Computed values

| Formula | System | Theory | Remark | Result |
|---|---|---|---|---|
| thermal atomic layer deposition of Co on Co(0001) using Co(tmeda)Cl2 followed by B2H6 | doses: 10 Pa for 2 s then 100 Pa for 10 s, with 5 s purges, tmeda: tetramethylethylenediamine | a mean-field microkinetic model on RPBE//rev-vdW-DF2 (worse than guessing on published processes) | this model missed its lab check; the model has no sink for the precursor's carbon, so any that stays limits growth; saturation is unsure, as dense layers rebuild the surface; self-limited growth, with solid CoB favoured | net Co loading per cycle at T = 300 °C 0.99 atoms/nm²; net Co loading per cycle at T = 400 °C 1.8 atoms/nm² |
| thermal atomic layer deposition of CoSi2 from CoH(PF3)4 followed by SiH3CH3 on the mixed Co/Si-terminated CoSi2(110) surface | doses: 10 Pa for 2 s then 100 Pa for 10 s, with 5 s purges | a mean-field microkinetic model on rev-vdW-DF2 (worse than guessing on published processes) | this model missed its lab check; growth from the precursor alone may be false; some by-products' volatility is assumed; saturation is unsure, as dense layers rebuild the surface; no growth of CoSi2, with solid C favoured; that may be false, as this functional puts deposition too far uphill; not yet steady | net Co loading per cycle at T = 100 °C 0.0060 atoms/nm²; net Si loading per cycle at T = 100 °C 0.012 atoms/nm² |